Simulation summary

Formula & Space group & Case & Functional & Remark & Average v$_{F}$ [10⁵ m/s] \\
\hline
orthorhombic ordered ZrSi$_{0.5}$Ge$_{0.5}$ & Pmmm, No. 47 & with the lattice vectors of Ti$_{2}$SiGe & PBE & - & 6.061 \\
hexagonal YC$_{2}$ & P6/mmm, No. 191 & with the lattice vectors of YB$_{2}$ & PW91 & doubtful & 6.648 \\
trigonal AuNbCSn & P3m1, No. 156 & under 0.5 GPa pressure & optB86b-vdW & - & 3.070 \\
orthorhombic Se & Pmma, No. 51 & +2.4% isotropic strain within the (100) plane & PBEsol & doubtful & 11.66 \\
L11 PtCu & - & - & PBEsol & - & 7.495 \\
SnPb & Fm-3m & on the lattice of SnSb & PBE & doubtful & 14.78 \\
anti-CdI2-type Ta$_{2}$C & - & -2% isotropic strain within the (0001) plane & MS2 & doubtful & 4.115 \\
rhombohedral IrAl$_{3}$ & R$\bar{3}$m, No. 166 & - & LAK & doubtful & 6.859 \\